Calculated properties

crystal & space group & theory & remark & result & experiment \\
\hline
rhombohedral elemental antimony & - & DFT (LDA) & - & frequency of the highest optical mode at Γ in the computed cell 137.1 1/cm & - \\
TaNbMo2 & Fm-3m & PET-MAD-S 1.6 (machine-learned potential) & - & atomic volume 17 Å3/atom & - \\
L12 Pd3Y & Pm-3m, cubic & PET-OMAD-S (machine-learned potential) & without LO-TO splitting & highest optical phonon frequency at Γ 192 1/cm & - \\
c-boron monoarsenide & - & DFT-PBE & - & calculated minimum vertical band gap 3.301 eV & smallest direct gap = 4.12 eV (298 K, ellipsometry) \\